Computed values

1. a shorted capacitor of polar (Pca21) Hf0.5Zr0.5O2 (001) between O-ended RuO2(100) electrodes, 8 cation planes thick, ordered alloy, rutile RuO2 strained to fit the film, abrupt single-domain model, polarization counted from cubic fluorite, with 1 O added for each outermost cation at its top interface: LDA on r²SCAN+rVV10 geometries (remark: not checked against measurements; an energy is sensitive to spin) energy difference between polarization states (up minus down) -0.92 J/m^2
2. short-circuited TiN(111)/HfO2(001)/TiN(111) capacitor with a polar Pca2_1 film and Ti-terminated electrodes, 8 cation planes thick, rock-salt TiN strained to fit the film, abrupt single-domain model, polarization counted from cubic fluorite, with 1/2 O added for each outermost cation at its top interface: spin-polarized r²SCAN+rVV10 on geometries relaxed without spin (remark: not checked against measurements) energy difference between polarization states (up minus down) 0.05 J/m^2
3. hexagonal wurtzite Al0.67Sc0.33N(0001) slab between the Ti-terminated (111) surfaces of two TiN electrodes shorted together, 8 cation planes thick, ordered alloy with zigzag chains of the rarer cation, rock-salt TiN strained to fit the film, abrupt single-domain model, with 1/3 H added for each outermost cation at its top interface: PBEsol with a finer k-mesh on r²SCAN+rVV10 geometries (remark: not checked against measurements; the electrode is strained by up to 5.6%) energy difference between polarization states (up minus down) -0.45 J/m^2
4. wurtzite Al0.67Sc0.33N(0001) thin-film capacitor with its top and bottom Mo(110) electrodes shorted together, 8 cation planes thick, ordered alloy with zigzag chains of the rarer cation, bcc Mo strained to fit the film, abrupt single-domain model, with 1/3 N added for each outermost cation at its top interface: PBEsol with a finer k-mesh on r²SCAN+rVV10 geometries (remark: not checked against measurements; an electrode reconstructed) energy difference between polarization states (up minus down) -0.49 J/m^2